O at the Σ5 (210)[001] symmetric tilt grain boundary in fcc Al, 1.12 solute atoms per nm² | RPBE (remark: the same calculation in r2SCAN missed its lab check) | energy change on moving the solute from its most stable bulk Al site to the most stable segregation site (negative if bound) -0.14 eV